DFT results

formula & symmetry & system & method & remark & electron affinity χ [eV] \\
\hline
ordered Sc₀.₇₅In₀.₂₅N & P4/mmm & (110)-oriented surface, t_film = 4.6 Å & HSE06+D3(BJ)-ATM & - & 2.42 \\
ordered Sn₀.₅Ge₀.₅Te & Cm & (010)-oriented surface, t_film = 12.9 Å & DFT-PBEsol & - & 4.12 \\
ordered In₀.₅Ga₀.₅N & - & (010) film, around 12 Å in thickness, indices relative to the ordered structure's axes, outermost In exchanged for Y & DFT (LDA) & - & 2.64 \\
WSTe & P6₃mc & sheet, layer number N = 1 & WC & doubtful & 3.10 \\